DFT results

Formula  Space group  Method  Remark  Result
tetragonal HgAgFrS₂  I-4m2, #119  GGA-PBEsol  doubtful: the gap is so narrow that the bands may be inverted  reciprocal of the direction-averaged inverse hole effective mass 0.266 m₀
monoclinic WMo₃O₁₂  Pm, #6  HISS  doubtful  reciprocal of the direction-averaged inverse hole effective mass 1.328 m₀
ScVO4  P2/c  TASK  -  reciprocal of the direction-averaged inverse hole effective mass 1.494 m₀
rhombohedral HfSrF₆  R-3m, #166  rev-vdW-DF2  doubtful  reciprocal of the direction-averaged inverse hole effective mass 2.871 m₀
LuGaNb2O8  Cm  r2SCAN+D3(BJ)-ATM  doubtful  reciprocal of the direction-averaged inverse hole effective mass 2.808 m₀
orthorhombic AlInSc₂N₄  Cmmm, #65  mTASK  -  reciprocal of the direction-averaged inverse hole effective mass 0.367 m₀
trigonal Al₃InAs₃Sb  P3m1, #156  GGA-PBEsol  -  reciprocal of the direction-averaged inverse hole effective mass 0.179 m₀; polycrystalline shear modulus in the Voigt-Reuss-Hill approximation 31.46 GPa; Hill-averaged Young's modulus 80.72 GPa; elastic stiffness constant C11 107.4 GPa; elastic stiffness constant C12 42.95 GPa
monoclinic In₆TeS₅  Cm, #8  rVV10  doubtful: the gap is so narrow that the bands may be inverted  reciprocal of the direction-averaged inverse hole effective mass 0.122 m₀
orthorhombic Be₂SeS  Cmmm, #65  SCAN  -  reciprocal of the direction-averaged inverse hole effective mass 0.597 m₀; mixing energy relative to BeS and BeSe in the P42/mnm structure 7.463 meV per atom
trigonal Zn₇HgS₆Se₂  P3m1, #156  GGA-PBEsol  -  reciprocal of the direction-averaged inverse hole effective mass 0.441 m₀; polycrystalline shear modulus in the Voigt-Reuss-Hill approximation 29.38 GPa; Hill-averaged Young's modulus 77.53 GPa; elastic stiffness constant C11 110.8 GPa; elastic stiffness constant C12 54.08 GPa
rhombohedral WCdCa₂O₆  R3, #146  GGA-PBEsol  doubtful  reciprocal of the direction-averaged inverse hole effective mass 3.250 m₀
rhombohedral SrCaICl₃  R3m, #160  r²SCAN  -  reciprocal of the direction-averaged inverse hole effective mass 1.374 m₀
rhombohedral Ir₃CoSb₄TeSe₃  R3, #146  vdW-DF  -  reciprocal of the direction-averaged inverse hole effective mass 0.429 m₀
SrAl2TiO6  R-3  r²SCAN  doubtful  reciprocal of the direction-averaged inverse hole effective mass 1.048 m₀
monoclinic Ga₂RbCsS₄  C2, #5  GGA-PBEsol  -  reciprocal of the direction-averaged inverse hole effective mass 1.760 m₀; polycrystalline shear modulus in the Voigt-Reuss-Hill approximation 7.61 GPa; Hill-averaged Young's modulus 19.67 GPa; maximum zone-centre phonon frequency ω_max of the modelled cell 383.6 cm⁻¹; Hill-averaged Poisson ratio 0.292; longitudinal acoustic velocity (polycrystalline average) 2.740 km/s
cubic BiIrTi  F-43m, #216  MGGAC  -  reciprocal of the direction-averaged inverse hole effective mass 0.470 m₀
B5N4Sb  I-4  TASK  -  reciprocal of the direction-averaged inverse hole effective mass 0.799 m₀
triclinic SnCoCl₂F₄  P-1, #2  r²SCAN  doubtful: it relaxed to a cell whose proportions differ from the given one's by over 8%  reciprocal of the direction-averaged inverse hole effective mass 5.868 m₀; polycrystalline shear modulus in the Voigt-Reuss-Hill approximation 21.20 GPa; Hill-averaged Young's modulus 51.92 GPa; maximum zone-centre phonon frequency ω_max of the modelled cell 540.0 cm⁻¹; largest atomic spin magnetic moment 2.658 μB; mixing energy relative to CoSnF₆ and CoSnCl₆ in the R-3 structure 46.27 meV per atom
monoclinic GaKSe₂  C2/c, #15  WC  -  reciprocal of the direction-averaged inverse hole effective mass 0.996 m₀
trigonal Zn₅HgS₄Se₂  P3m1, #156  GGA-PBEsol  -  reciprocal of the direction-averaged inverse hole effective mass 0.366 m₀; polycrystalline shear modulus in the Voigt-Reuss-Hill approximation 28.08 GPa; Hill-averaged Young's modulus 74.25 GPa; elastic stiffness constant C11 106.6 GPa; elastic stiffness constant C12 53.01 GPa
KAgSnCl6  P312  r²SCAN  doubtful  reciprocal of the direction-averaged inverse hole effective mass 3.401 m₀
KLiCdO2  P3m1  GGA-PBEsol  -  reciprocal of the direction-averaged inverse hole effective mass 0.928 m₀; polycrystalline shear modulus in the Voigt-Reuss-Hill approximation 32.91 GPa; Hill-averaged Young's modulus 84.23 GPa; elastic stiffness constant C11 100.6 GPa; elastic stiffness constant C12 39.38 GPa
tetragonal Zn₂CdMgSe₄  I-42m, #121  GGA-PBEsol  -  reciprocal of the direction-averaged inverse hole effective mass 0.281 m₀; polycrystalline shear modulus in the Voigt-Reuss-Hill approximation 20.35 GPa; Hill-averaged Young's modulus 54.52 GPa; elastic stiffness constant C11 71.30 GPa; elastic stiffness constant C12 47.91 GPa
monoclinic Tl₃La₃Se₂STe₃  Cm, #8  r²SCAN  -  reciprocal of the direction-averaged inverse hole effective mass 0.343 m₀; maximum zone-centre phonon frequency ω_max of the modelled cell 198.4 cm⁻¹; mixing energy relative to LaTlSeTe and LaTlSTe in the R3m structure 0.115 meV per atom
cubic Sr₃AsBr₃  Pm-3m, #221  r2SCAN+SOC  -  reciprocal of the direction-averaged inverse hole effective mass 0.404 m₀
trigonal BeSrSbH  P3m1, #156  GGA-PBEsol  -  reciprocal of the direction-averaged inverse hole effective mass 0.628 m₀; polycrystalline shear modulus in the Voigt-Reuss-Hill approximation 42.91 GPa; Hill-averaged Young's modulus 101.5 GPa; elastic stiffness constant C11 131.2 GPa; elastic stiffness constant C12 26.43 GPa
rhombohedral In₂TeSe  R3m, #160  r2SCAN+rVV10  -  reciprocal of the direction-averaged inverse hole effective mass 0.152 m₀
monoclinic ThCdRb₂Se₄  P2/m, #10  r2SCAN+D3(BJ)+SOC  -  reciprocal of the direction-averaged inverse hole effective mass 0.698 m₀
trigonal LaCaNaCl₆  P3, #143  GGA-PBEsol  doubtful  reciprocal of the direction-averaged inverse hole effective mass 1.060 m₀
rhombohedral KAgH₂  R3m, #160  vdW-DF3-opt2  -  reciprocal of the direction-averaged inverse hole effective mass 0.898 m₀
orthorhombic CaSbNO₂  Ima2, #46  GGA-PBEsol  doubtful  reciprocal of the direction-averaged inverse hole effective mass 1.632 m₀
trigonal PtZr₃S₄Se₄  P3m1, #156  HSE06+D3(BJ)  -  reciprocal of the direction-averaged inverse hole effective mass 0.548 m₀